Relaxed structures from a DFT study of CH3CHOH adsorbed on Mo(110) precovered with 2.3 acac per nm²

They can include metastable forms and reference structures, such as a clean host or a free molecule. Learned potentials proposed many of the starting structures, and made any amorphous part.

A slab (C22H33Mo100O9), relaxed in rev-vdW-DF2 with the first 50 atoms held:
164
Lattice="13.6343 0 0 -4.5448 12.8545 0 0 0 25" pbc="T T F"
Mo 0 0 6
Mo 2.727 0 6
Mo 5.454 0 6
Mo 8.181 0 6
Mo 10.907 0 6
Mo -0.909 2.571 6
Mo 1.818 2.571 6
Mo 4.545 2.571 6
Mo 7.272 2.571 6
Mo 9.998 2.571 6
Mo -1.818 5.142 6
Mo 0.909 5.142 6
Mo 3.636 5.142 6
Mo 6.363 5.142 6
Mo 9.089 5.142 6
Mo -2.727 7.713 6
Mo 0 7.713 6
Mo 2.727 7.713 6
Mo 5.454 7.713 6
Mo 8.181 7.713 6
Mo -3.636 10.284 6
Mo -0.909 10.284 6
Mo 1.818 10.284 6
Mo 4.545 10.284 6
Mo 7.272 10.284 6
Mo 0.909 1.286 8.226
Mo 3.636 1.286 8.226
Mo 6.363 1.286 8.226
Mo 9.089 1.286 8.226
Mo 11.816 1.286 8.226
Mo 0 3.856 8.226
Mo 2.727 3.856 8.226
Mo 5.454 3.856 8.226
Mo 8.181 3.856 8.226
Mo 10.907 3.856 8.226
Mo -0.909 6.427 8.226
Mo 1.818 6.427 8.226
Mo 4.545 6.427 8.226
Mo 7.272 6.427 8.226
Mo 9.999 6.427 8.226
Mo -1.818 8.998 8.226
Mo 0.909 8.998 8.226
Mo 3.636 8.998 8.226
Mo 6.363 8.998 8.226
Mo 9.089 8.998 8.226
Mo -2.727 11.569 8.226
Mo 0 11.569 8.226
Mo 2.727 11.569 8.226
Mo 5.454 11.569 8.226
Mo 8.181 11.569 8.226
Mo 0.015 0.002 10.419
Mo 2.734 0.017 10.446
Mo 8.192 0.035 10.439
Mo 7.267 2.543 10.442
Mo 12.723 2.545 10.43
Mo 4.537 2.569 10.436
Mo 9.993 2.584 10.449
Mo 2.711 7.71 10.433
Mo 5.433 7.697 10.438
Mo 8.174 7.704 10.414
Mo -0.934 10.248 10.422
Mo 10.905 0.001 10.464
Mo 1.814 2.588 10.479
Mo -1.81 5.135 10.467
Mo 0.904 5.143 10.49
Mo 3.662 5.145 10.459
Mo 6.373 5.136 10.495
Mo 9.078 5.152 10.483
Mo -0.033 7.703 10.468
Mo 10.896 7.689 10.471
Mo -3.624 10.283 10.473
Mo 1.822 10.289 10.476
Mo 4.543 10.274 10.455
Mo 7.29 10.268 10.452
Mo 0.925 12.843 10.468
Mo 5.455 11.629 12.539
Mo 6.27 1.247 12.597
Mo 0.922 1.303 12.646
Mo 3.656 1.298 12.575
Mo 11.821 1.335 12.571
Mo 8.219 3.76 12.636
Mo 10.914 3.848 12.586
Mo 9.995 6.32 12.646
Mo 1.864 6.4 12.596
Mo 4.525 6.535 12.612
Mo 7.275 6.518 12.641
Mo 9.124 8.975 12.639
Mo 0.965 9.107 12.624
Mo 6.424 9.055 12.592
Mo -2.696 11.594 12.614
Mo -0.036 11.578 12.619
Mo 2.862 11.614 12.645
Mo 8.292 11.679 12.638
Mo -0.052 3.827 12.73
Mo 5.526 3.846 12.699
Mo 2.762 3.92 12.654
Mo -0.901 6.501 12.702
Mo -1.811 9.009 12.679
Mo 3.679 9.022 12.659
Mo 9.166 1.268 12.788
O 6.782 10.663 13.991
O 2.352 2.177 14.085
O 5.821 6.209 14.226
O 8.548 6.062 14.278
O 0.497 6.418 14.303
O 3.268 10.241 14.321
O -2.245 10.28 14.338
O 2.023 12.694 14.305
C 9.014 10.229 14.442
C 1.219 4.159 14.492
C 7.666 9.624 14.488
C 1.083 2.691 14.558
C 10.265 9.483 14.62
C 2.019 9.637 14.606
C 0.846 10.544 14.633
C 0.82 12.016 14.633
C 7.037 4.168 14.736
H 2.249 4.561 14.727
C 8.385 4.72 14.669
C 5.745 4.861 14.673
C 0.117 5.108 14.669
H 9.053 11.329 14.722
C 9.88 0.829 14.894
O 8.556 1.421 14.92
H 7.858 0.701 15
H 10.565 1.627 15.228
H 0.008 10.133 15.207
H 7.004 3.246 15.324
H 10.409 4.451 15.372
H 4.431 0.918 15.479
H 6.042 8.666 15.542
H 4.769 11.665 15.55
H 0.711 0.863 15.644
H 2.925 7.937 15.58
C 9.378 4.326 15.735
H 3.904 5.251 15.725
H -2.137 8.097 15.694
C 7.102 8.922 15.702
C 0.041 12.71 15.725
C 0.61 1.95 15.79
H -1.551 5.828 15.828
H 9.759 7.749 15.821
C 10.501 8.557 15.789
C 2.127 8.672 15.768
C 5.425 12.502 15.834
C 4.855 4.722 15.887
C -0.711 5.126 15.93
H 7.637 7.979 15.878
H 1.188 8.123 15.912
H 6.457 12.129 15.869
H -0.943 12.238 15.861
H -0.451 2.16 15.984
H 9.23 3.289 16.055
H 4.636 3.664 16.094
H -1.116 4.136 16.17
H 9.249 4.987 16.613
H 7.182 9.562 16.599
H 1.201 2.244 16.677
H -3.169 9.119 16.742
H 2.37 9.229 16.692
H 0.595 12.651 16.683
H 5.341 5.162 16.779
H -0.084 5.461 16.778
H 5.148 12.83 16.855

A slab (C22H33Mo100O9), relaxed in rev-vdW-DF2 with the first 50 atoms held:
164
Lattice="13.6343 0 0 -4.5448 12.8545 0 0 0 25" pbc="T T F"
Mo 0 0 6
Mo 2.727 0 6
Mo 5.454 0 6
Mo 8.181 0 6
Mo 10.907 0 6
Mo -0.909 2.571 6
Mo 1.818 2.571 6
Mo 4.545 2.571 6
Mo 7.272 2.571 6
Mo 9.998 2.571 6
Mo -1.818 5.142 6
Mo 0.909 5.142 6
Mo 3.636 5.142 6
Mo 6.363 5.142 6
Mo 9.089 5.142 6
Mo -2.727 7.713 6
Mo 0 7.713 6
Mo 2.727 7.713 6
Mo 5.454 7.713 6
Mo 8.181 7.713 6
Mo -3.636 10.284 6
Mo -0.909 10.284 6
Mo 1.818 10.284 6
Mo 4.545 10.284 6
Mo 7.272 10.284 6
Mo 0.909 1.286 8.226
Mo 3.636 1.286 8.226
Mo 6.363 1.286 8.226
Mo 9.089 1.286 8.226
Mo 11.816 1.286 8.226
Mo 0 3.856 8.226
Mo 2.727 3.856 8.226
Mo 5.454 3.856 8.226
Mo 8.181 3.856 8.226
Mo 10.907 3.856 8.226
Mo -0.909 6.427 8.226
Mo 1.818 6.427 8.226
Mo 4.545 6.427 8.226
Mo 7.272 6.427 8.226
Mo 9.999 6.427 8.226
Mo -1.818 8.998 8.226
Mo 0.909 8.998 8.226
Mo 3.636 8.998 8.226
Mo 6.363 8.998 8.226
Mo 9.089 8.998 8.226
Mo -2.727 11.569 8.226
Mo 0 11.569 8.226
Mo 2.727 11.569 8.226
Mo 5.454 11.569 8.226
Mo 8.181 11.569 8.226
Mo 2.724 0.004 10.417
Mo 5.447 0.03 10.424
Mo 8.169 0.008 10.437
Mo 0.897 5.13 10.444
Mo 3.641 5.158 10.398
Mo -2.721 7.723 10.4
Mo 4.56 10.293 10.411
Mo 7.268 10.302 10.442
Mo -0.004 0.015 10.469
Mo 10.917 0.007 10.47
Mo 9.99 2.549 10.458
Mo 1.816 2.556 10.475
Mo 4.519 2.58 10.494
Mo 7.244 2.582 10.474
Mo 12.714 2.579 10.455
Mo 9.079 5.131 10.483
Mo 6.359 5.155 10.475
Mo 11.796 5.16 10.471
Mo 0.005 7.736 10.458
Mo 2.723 7.716 10.464
Mo 5.464 7.722 10.495
Mo 8.183 7.703 10.464
Mo -0.903 10.295 10.478
Mo 1.821 10.295 10.454
Mo 9.98 10.293 10.469
Mo 2.659 11.613 12.537
Mo 6.348 1.19 12.621
Mo 9.017 1.239 12.65
Mo 8.202 3.777 12.619
Mo 10.829 3.8 12.648
Mo -0.001 3.857 12.595
Mo -1.008 6.394 12.594
Mo 1.844 6.38 12.579
Mo -1.886 8.968 12.631
Mo 6.263 8.988 12.611
Mo 9.082 9.005 12.572
Mo -0.077 11.52 12.625
Mo -2.789 11.601 12.649
Mo 5.429 11.617 12.573
Mo 3.603 1.191 12.653
Mo 11.85 1.221 12.661
Mo 0.867 1.4 12.661
Mo 5.309 3.831 12.693
Mo 2.655 3.95 12.662
Mo 7.3 6.347 12.714
Mo 4.51 6.378 12.667
Mo 9.979 6.496 12.695
Mo 0.916 8.911 12.711
Mo 3.587 9.054 12.683
Mo 8.131 11.487 12.684
O -1.261 4.793 14.086
O 5.96 7.449 14.08
O -0.444 9.986 14.084
O 5.044 1.558 14.22
O 2.295 1.63 14.289
O 7.76 5.052 14.338
O 1.347 7.591 14.327
O 8.579 10.257 14.347
C 9.863 0.289 14.53
C 10.123 5.191 14.47
C 3.709 7.781 14.472
C 5.023 8.45 14.546
C -2.688 10.383 14.468
C -1.356 11.008 14.543
C 11.459 5.806 14.552
C 9.674 11.093 14.634
H 5.617 12.039 14.589
C 5.074 2.895 14.702
C 2.424 2.98 14.688
H 10.097 4.065 14.681
C 8.846 5.872 14.673
C 2.413 8.451 14.652
H -2.709 9.279 14.715
O 11.213 0.922 14.816
C 3.762 3.531 14.799
H 3.723 6.686 14.754
H 11.021 1.841 15.106
H 0.394 3.084 15.43
H 3.781 4.456 15.385
H 7.029 2.758 15.596
H -0.617 6.879 15.604
H 6.562 9.545 15.605
H 0.207 12.066 15.592
H 3.499 12.814 15.65
C 1.41 3.38 15.737
C -0.839 11.761 15.746
H 8.413 12.46 15.715
C 8.996 0.498 15.767
C -1.639 6.508 15.779
H 7.562 7.153 15.822
C 5.533 9.186 15.764
H 1.102 9.667 15.846
C -4.222 12.01 15.804
H -3.491 12.827 15.843
H 8.751 1.563 15.906
C 6.013 3.074 15.868
H 1.414 4.467 15.897
C 8.574 6.737 15.882
H 9.279 7.575 15.95
C 2.127 9.281 15.883
H -1.421 12.678 15.896
H -2.27 7.367 16.042
H 2.813 10.135 15.96
H 4.9 10.059 15.97
H 6.061 4.132 16.162
H -1.624 5.813 16.639
H 9.507 0.137 16.679
H 5.669 2.476 16.733
H 1.64 2.877 16.696
H 5.516 8.529 16.653
H -0.904 11.135 16.656
H 8.653 6.133 16.805
H 2.237 8.662 16.793
H 9.461 11.442 16.752

A slab (C22H33Mo100O9), relaxed in rev-vdW-DF2 with the first 50 atoms held:
164
Lattice="13.6343 0 0 -4.5448 12.8545 0 0 0 25" pbc="T T F"
Mo 0 0 6
Mo 2.727 0 6
Mo 5.454 0 6
Mo 8.181 0 6
Mo 10.907 0 6
Mo -0.909 2.571 6
Mo 1.818 2.571 6
Mo 4.545 2.571 6
Mo 7.272 2.571 6
Mo 9.998 2.571 6
Mo -1.818 5.142 6
Mo 0.909 5.142 6
Mo 3.636 5.142 6
Mo 6.363 5.142 6
Mo 9.089 5.142 6
Mo -2.727 7.713 6
Mo 0 7.713 6
Mo 2.727 7.713 6
Mo 5.454 7.713 6
Mo 8.181 7.713 6
Mo -3.636 10.284 6
Mo -0.909 10.284 6
Mo 1.818 10.284 6
Mo 4.545 10.284 6
Mo 7.272 10.284 6
Mo 0.909 1.286 8.226
Mo 3.636 1.286 8.226
Mo 6.363 1.286 8.226
Mo 9.089 1.286 8.226
Mo 11.816 1.286 8.226
Mo 0 3.856 8.226
Mo 2.727 3.856 8.226
Mo 5.454 3.856 8.226
Mo 8.181 3.856 8.226
Mo 10.907 3.856 8.226
Mo -0.909 6.427 8.226
Mo 1.818 6.427 8.226
Mo 4.545 6.427 8.226
Mo 7.272 6.427 8.226
Mo 9.999 6.427 8.226
Mo -1.818 8.998 8.226
Mo 0.909 8.998 8.226
Mo 3.636 8.998 8.226
Mo 6.363 8.998 8.226
Mo 9.089 8.998 8.226
Mo -2.727 11.569 8.226
Mo 0 11.569 8.226
Mo 2.727 11.569 8.226
Mo 5.454 11.569 8.226
Mo 8.181 11.569 8.226
Mo 0.014 0.002 10.418
Mo 2.734 0.017 10.446
Mo 8.192 0.035 10.439
Mo 7.267 2.543 10.442
Mo 12.722 2.544 10.43
Mo 4.537 2.569 10.435
Mo 9.992 2.584 10.449
Mo 2.711 7.711 10.434
Mo 5.433 7.697 10.438
Mo 8.174 7.704 10.414
Mo -0.934 10.248 10.423
Mo 10.905 0.002 10.464
Mo 1.815 2.588 10.478
Mo -1.81 5.135 10.467
Mo 0.903 5.143 10.49
Mo 3.661 5.145 10.459
Mo 6.372 5.137 10.494
Mo 9.078 5.152 10.484
Mo -0.033 7.703 10.468
Mo 10.896 7.689 10.472
Mo -3.624 10.283 10.473
Mo 1.822 10.289 10.476
Mo 4.543 10.275 10.454
Mo 7.29 10.268 10.452
Mo 0.925 12.843 10.468
Mo 5.454 11.629 12.539
Mo 6.271 1.247 12.596
Mo 0.922 1.303 12.645
Mo 3.655 1.299 12.575
Mo 11.82 1.335 12.571
Mo 8.217 3.761 12.637
Mo 10.914 3.849 12.586
Mo 9.994 6.319 12.646
Mo 1.863 6.399 12.596
Mo 4.526 6.536 12.612
Mo 7.275 6.519 12.64
Mo 9.126 8.977 12.64
Mo 0.964 9.107 12.625
Mo 6.423 9.055 12.592
Mo -2.697 11.594 12.615
Mo -0.037 11.578 12.619
Mo 2.862 11.614 12.645
Mo 8.291 11.68 12.637
Mo -0.053 3.827 12.729
Mo 5.524 3.848 12.698
Mo 2.761 3.92 12.654
Mo -0.9 6.501 12.702
Mo -1.811 9.009 12.679
Mo 3.679 9.023 12.658
Mo 9.166 1.269 12.79
O 6.78 10.664 13.99
O 2.351 2.177 14.085
O 5.821 6.218 14.228
O 8.546 6.063 14.277
O 0.496 6.417 14.305
O 3.265 10.239 14.322
O -2.246 10.281 14.338
O 2.024 12.694 14.305
C 9.012 10.231 14.442
C 1.217 4.158 14.492
C 7.665 9.626 14.488
C 1.082 2.69 14.559
C 10.263 9.485 14.62
C 2.015 9.637 14.607
C 0.844 10.545 14.633
C 0.819 12.018 14.632
C 7.032 4.172 14.733
H 2.247 4.561 14.726
C 8.38 4.722 14.67
C 5.741 4.869 14.67
C 0.115 5.107 14.668
H 9.052 11.332 14.722
C 9.881 0.838 14.897
O 8.553 1.424 14.922
H 7.859 0.7 15.003
H 10.561 1.639 15.232
H 0.004 10.136 15.206
H 6.996 3.25 15.321
H 10.402 4.457 15.378
H 4.436 0.922 15.479
H 6.043 8.665 15.542
H 4.777 11.67 15.546
H 0.713 0.862 15.644
H 2.918 7.934 15.581
C 9.37 4.33 15.739
H 3.901 5.261 15.721
H -2.137 8.105 15.699
C 7.101 8.923 15.701
C 0.042 12.713 15.725
C 0.609 1.949 15.791
H -1.553 5.83 15.824
H 9.76 7.75 15.821
C 10.499 8.561 15.791
C 2.122 8.673 15.769
C 5.429 12.509 15.835
C 4.849 4.727 15.883
C -0.718 5.122 15.925
H 7.639 7.983 15.879
H 1.181 8.127 15.915
H 6.462 12.14 15.87
H -0.944 12.245 15.859
H -0.452 2.156 15.984
H 9.224 3.292 16.058
H 4.625 3.669 16.084
H -1.13 4.133 16.157
H 9.238 4.989 16.619
H 7.18 9.565 16.598
H 1.2 2.244 16.678
H -3.177 9.123 16.743
H 2.367 9.229 16.693
H 0.595 12.651 16.683
H 5.336 5.16 16.777
H -0.093 5.447 16.779
H 5.148 12.832 16.855
